r²SCAN+D3(BJ)-ATM gives Cd substituting for B in Ba2MgB2O6 in R-3m (1 in 8) a net spin moment of the cell of 1 μB and a largest spin moment on one atom of 0.209 μB.